First-principles data

- O vacancy in the vicinity of the a-InGaZnO₄/a-SiO₂ interface, 5.9 Å into the amorphous SiO2 from interface 2, total charge 0, reaction: Si-Si + H2 → Si-H + H-Si: HSE06 (remark: one path at one site in one model; may include a change elsewhere in the stack; not checked against measurements) E_IS relative to neutral site + H₂(g) 0.05 eV, E_TS − E(site⁰) − E(H₂, gas) 2.60 eV, energy change from the isolated neutral site and gaseous H₂ to the final state 0.54 eV
- a regular In-O bond near the interface of amorphous HfO2 on amorphous In3GaZn2O8, 2.3 Å into the amorphous In3GaZn2O8 from interface 1, total charge 0, reaction: In-O + H2 → In-H + H-O: HISS (remark: one path at one site in one model; the bonds that change differ from those named; not checked against measurements) E_IS relative to neutral site + H₂(g) 0.46 eV, E_TS − E(site⁰) − E(H₂, gas) 1.59 eV, energy change from the isolated neutral site and gaseous H₂ to the final state 1.19 eV